Calculated properties

HSE06 run on AlN, zirconium-nitrogen pair (Zr_Al–Nᵢ), charge +1, spin 1/2, about C1 symmetry, nucleus: N with 1 N at 1.34 Å, 2 Al at 1.87 to 1.91 Å and 1 Zr at 2.16 Å, part of the defect, 1.34 Å from the atom with the most spin finished: isotropic ¹⁴N hyperfine coupling a = 6.21 MHz, axial ¹⁴N hyperfine coupling b (A∥ = a + 2b) = 15.2 MHz, net spin on the atom (in its Voronoi cell) = 0.256 electrons, net s spin on the atom (in its PAW sphere) = 0.005 electrons, net p spin on the atom (in its PAW sphere) = 0.180 electrons
r2SCAN molecular dynamics run on β-Si₃N₄(0001), bare and reconstructed, one impact of a neutral 35 eV Ar atom, impinging along the normal, 0.1 Å from the highest Si atom, its line 0.10 Å from an Si 0.6 Å down from the top and 1.66 Å from an N at the top, 0 K slab, depth counted downward from the host's highest atom, negative above it (remark: one trajectory, not a mean) finished: depth of the projectile (at 1 fs) = -3.17 Å, depth of the projectile (at 6 fs) = -2.52 Å, depth of the projectile (at 11 fs) = -1.87 Å, depth of the projectile (at 16.2 fs) = -1.22 Å, depth of the projectile (at 22.2 fs) = -0.63 Å, depth of the projectile (at 23.5 fs) = -0.56 Å
r2SCAN-D4//ωB97X-D3(BJ) run on product complex of the gas-phase protolysis ScCp2Cl + HCl → ScCpCl2 + CpH, in the singlet electronic state (remark: not checked against measurements) finished: enthalpy at 298 K relative to the separated reactants = -73.5 kJ/mol
LDA run on non-polar orthorhombic (Pbcn) HfO2 with Ti on 12.5% of the cation sites, clamped to the polar phase's (001) plane at -2% biaxial strain, in its own lowest orientation, one quasi-random Hf28Ti4O64 cell (remark: not checked against measurements) finished: calculated band gap (counting any defect levels) = 3.44 eV
r2SCAN on HSE06 geometries run on α-Al₂O₃ [R3̄c], gallium-magnesium pair (Ga_Al–Mg_Al), charge +2, spin 3/2, about C1 symmetry, nucleus: O with 4 Al at 1.87 to 2.02 Å, 4.47 Å from the atom with the most spin (remark: in a test radical the isotropic part was over 25% off the all-electron value) finished: isotropic ¹⁷O hyperfine coupling a = -8.24 MHz, axial ¹⁷O hyperfine coupling b (A∥ = a + 2b) = -8.34 MHz
RPBE//rev-vdW-DF2 run on MoSi₂(110) surface step MoOI₂(a) → MoOI(a) + I(a) (tetragonal phase, Mo/Si-terminated) (remark: this method puts whole depositions too far uphill) finished: reaction energy (each species adsorbed separately) = 0.06 eV
LDA run on anatase TiO2 with 1 Bi for Ti and 1 Ta for Ti in 16 formula units, lowest arrangement found, stress-free, space group P1, the ideal anatase cell's axes a ≤ b (remark: the same calculation in r2SCAN+rVV10 missed its lab check; the cell is polar, so this may be a frozen ferroelectric's response) finished: soft-mode frequency along a = 251 cm-1, soft-mode frequency along b = 41 cm-1, soft-mode frequency along c = 306 cm-1, soft-mode share of the ionic permittivity along a = 0.14, soft-mode share of the ionic permittivity along b = 0.17, soft-mode share of the ionic permittivity along c = 0.24
r2SCAN run on non-crystalline In–Ga–Zn oxide with [In]:[Ga]:[Zn] = 4:2:3, In atom (bonded to 6 O; 3.75 Å from the defect) at interstitial H (charge +1; as a hydroxyl; nearest metals In at 2.6 Å, In at 2.7 Å, In at 2.8 Å, In at 2.9 Å and Ga at 3.1 Å) (remark: not checked against measurements; a learned potential made the glass; without the cell's charged background, about 0.2 eV higher per unit of positive charge; with the core hole its sign may differ) finished: initial-state In 1s binding-energy shift (relative to its element's mean in the defect-free film) = 0.11 eV, initial-state In 1s binding-energy shift (relative to the same atom without the defect) = 0.18 eV
LDA + Landauer transport run on Mn-decorated Σ9 (221)[11̄0] symmetric tilt grain boundary in bcc Mo, occupying Mo lattice sites, 1.12 solutes per nm² (remark: the same calculation in r2SCAN missed its lab check on pure metals' clean boundaries; what a magnetic solute adds depends strongly on the functional; the functionals differ on the solute's moment; may not be converged; its magnetic state is unsure) finished: specific resistance added to the clean boundary's = -0.027 fΩ m², specific resistance = 0.803 fΩ m², mean electron reflection probability = 50.2 %, Landauer conductance per area = 0.6246 ×10¹⁵ S/m²
r2SCAN-D4//ωB97X-D3(BJ) run on gas-phase oxidative addition Rh(EtCp)(CO) + H2O → RhH(EtCp)(OH)(CO) (remark: the same calculation in ωB97M-V missed its lab check on transition metals' reaction enthalpies) finished: reaction enthalpy at 298 K = -76.5 kJ/mol
harmonic transition-state theory on r2SCAN+rVV10//rev-vdW-DF2 run on reaction Ru(PhEt)(chd)* → Ru(chd)* + PhEt* on Ru(10-15) precovered with 5.9 O per nm², 1.69 nm² cell, PhEt: ethylbenzene, chd: 1,3-cyclohexadiene (remark: the same calculation in rev-vdW-DF2 missed its lab check on clean surfaces' barriers; a bond is so stretched that an adsorbate may be little more than its pieces; the layer rearranges into a higher form than its reference, and a lower one may exist; the search may have missed a lower arrangement of the layer; may be too fast, as any rise to the separated fragments isn't counted) finished: log10 of the forward rate constant in s⁻¹ (200 °C) = 12.3, log10 of the forward rate constant in s⁻¹ (300 °C) = 12.5, log10 of the forward rate constant in s⁻¹ (400 °C) = 12.7
RPBE on r2SCAN+rVV10 geometries run on shorted thin-film capacitor of wurtzite-structured Ga₀.₆₇Sc₀.₃₃N(0001) with Hf-terminated HfN(111) as top and bottom electrodes, 8 cation layers thick, ordered alloy with zigzag minority-cation chains, rock-salt HfN strained to match the film, single domain (remark: the same calculation in HSE06 missed its lab check; an interface reacted; sensitive to the k-mesh) finished: electron barrier (interface that the polarization points away from) = 1.24 eV, electron barrier (interface that the polarization points toward) = 0.98 eV, hole barrier (interface that the polarization points away from) = 1.89 eV, hole barrier (interface that the polarization points toward) = 2.15 eV
PBEsol on r2SCAN geometries run on Sb_W substitutional defect in amorphous W₂N, arithmetic mean over sites (remark: not checked against measurements; a learned potential made the glass; only 2 sites gave a value; sites were chosen for an easy hop of the host's atom) finished: binding energy to a neighbouring W vacancy (positive if they attract) = 0.52 eV
G0W0@ωB97X-D3(BJ)//ωB97X-D3(BJ) run on gaseous WCl, name: tungsten monochloride (remark: not checked against measurements) finished: binding energy of occupied level 7 (counted from the highest, with levels of like energy grouped) = 12.8 eV, binding energy of occupied level 8 (counted from the highest, with levels of like energy grouped) = 23.9 eV
r2SCAN+rVV10 run on hydroxylated (001) face of monoclinic-phase HfO₂ with bridge-bonded OH at an areal density of 7.6 nm⁻², band of the O-H stretch of hydrogen-bonded OH bonded to two Hf (one mode per cell) at the reacting site before the step O-H* + O-MoO2Cl* → (O)2MoO2* + HCl (earlier: MoO2Cl2 binds at O-H and loses Cl as HCl), 1.1 nm² per periodic cell finished: mean length of the stretching bonds = 1.002 Å, Cartesian force constant between the bond's two atoms (along the bond) = 32.1 eV/Å², hydrogen-bond length from H to O = 1.72 Å
r2SCAN run on Cl substituting for Si at the coincidence interface of Si-terminated CoSi2(111) with bcc Ta(110), substituting for Si 2.5 Å from the interface plane, one solute atom per 1.22 nm², matched at 5:8 surface cells, rotated by 24.7°, Ta strained by 0.5% and -1.5% (remark: not checked against measurements; an idealized interface, with no sites tried inside the Ta) finished: segregation energy from a substitutional site in bulk CoSi2 (negative if bound) = 0.22 eV
LAK on r2SCAN geometries run on amorphous In-Ga oxide (In:Ga = 1:5), O atom (bonded to 2 In and 2 Ga; 3.88 Å from the defect) at interstitial H (charge +1; as a hydroxyl; nearest metals Ga at 2.3 Å, Ga at 2.6 Å, Ga at 2.8 Å, Ga at 2.8 Å and Ga at 2.8 Å) (remark: such values missed their lab check; a learned potential made the glass) finished: quadrupole coupling C_Q of ¹⁷O = 2.50 MHz
r2SCAN+rVV10 run on tetragonal (P42/nmc) ZrO2 with Al on 12.5% of the cation sites and compensating vacancies on 3.12% of the O sites, clamped to the polar phase's (111) plane at +2% biaxial strain, in its own lowest orientation, one quasi-random Zr28Al4O62 cell (remark: the tetragonal cell is distorted, and is tetragonal only on average) finished: mean Born effective charge of Al = 3.21 e, mean Born effective charge of Zr = 5.26 e, mean Born effective charge of O = -2.58 e
G0W0@ωB97X-D3(BJ)//ωB97X-D3(BJ) run on gaseous Co(EtCp)H, name: (ethylcyclopentadienyl)hydridocobalt (remark: not checked against measurements) finished: binding energy of occupied level 1 (counted from the highest, with levels of like energy grouped) = 8.2 eV, binding energy of occupied level 2 (counted from the highest, with levels of like energy grouped) = 8.5 eV, binding energy of occupied level 3 (counted from the highest, with levels of like energy grouped) = 8.8 eV, binding energy of occupied level 4 (counted from the highest, with levels of like energy grouped) = 9.2 eV, binding energy of occupied level 5 (counted from the highest, with levels of like energy grouped) = 9.5 eV, binding energy of occupied level 6 (counted from the highest, with levels of like energy grouped) = 9.6 eV
PBE0-D3(BJ) on r2SCAN+rVV10 geometries run on a-InGaZnO₄, reaction Ga-O + HBr → Ga-Br + H-O of one molecule with one Ga-O bond, representative 1.89 Å Ga–O bond, attacked Ga with 5 O neighbours, leaving O with 2 Ga, 1 Zn, 1 In at 97°, 99°, 136° to the bond (remark: a learned potential made the glass; the molecule falls apart with no barrier; the attacked bond doesn't fully break) finished: calculated gap of the cell at Γ (in the product) = 3.31 eV
r2SCAN run on amorphous In-Zn oxide (In:Zn = 5:1), 13 O atoms (those within 4 Å of the defect) at an O vacancy holding one H (charge +1; as H on metal; the missing O was bonded to 2 In and 1 Zn; nearest metals Zn at 1.9 Å, In at 2.2 Å, In at 2.6 Å, Zn at 2.7 Å and In at 3.3 Å) (remark: not checked against measurements; a learned potential made the glass; includes a lasting rearrangement of the glass; without the cell's charged background, about 0.2 eV higher per unit of positive charge) finished: mean initial-state O 1s binding-energy shift (relative to the same atoms without the defect) = 0.01 eV
r2SCAN+rVV10 run on B/Ge(100)-p(2×2) (single adatom, clean surface with buckled dimers) (remark: this method missed its lab check on barriers; the search for paths was incomplete; a lower route may have been missed; a lower site may have been missed; the adatom is metastable, as it's lower once it enters or rearranges the surface; it may sink or react before it hops) finished: hopping diffusion barrier in the second easiest direction = 0.936 eV
r2SCAN ΔSCF on HSE06 geometries run on SiO2 on Si0.75Ge0.25(001) strained to Si, Si atom (bonded to 3 O at 1.62 to 1.65 Å and 1 Si at 2.56 Å; 1.3 Å from the defect's centre; 1.7 Å into the amorphous SiO2 from the interface) at an O vacancy (charge 0; 2.2 Å into the amorphous SiO2 from the interface) in a stack (remark: atoms' shifts narrowly missed their lab check; one small model of the interface; the alloy is an ordered stand-in; the frozen core made Si's shifts 12% too large in test molecules) finished: core-level Si 2p binding-energy shift (relative to the same atom without the defect) = -0.59 eV
r2SCAN on HSE06 geometries run on HfZrO₄ [Pc], carbon-yttrium pair (C_O–Y_Zr), polar orthorhombic phase, Hf and Zr in alternate (001) planes, charge +2, spin 1/2, on the O site with 2 Hf and 2 Zr at a mean 2.19 Å, about C1 symmetry, nucleus: O with 1 Zr at 2.09 Å, 2 Hf at 2.11 to 2.29 Å and 1 Y at 2.35 Å, 2.77 Å from the atom with the most spin (remark: in a test radical the isotropic part was over 25% off the all-electron value) finished: isotropic ¹⁷O hyperfine coupling a = -16.1 MHz, axial ¹⁷O hyperfine coupling b (A∥ = a + 2b) = -5.25 MHz